Simulation summary

Crystal, Space group, Functional, Elastic constant C13 [GPa], Elastic constant C33 [GPa], Elastic constant C44 [GPa], Poisson's ratio (Hill average), Longitudinal speed of sound in a polycrystal [km/s], Transverse speed of sound in a polycrystal [km/s]
CsKNaSb, No. 164, r2SCAN meta-GGA, 7.30, 19.46, 8.26, 0.234, 2.824, 1.664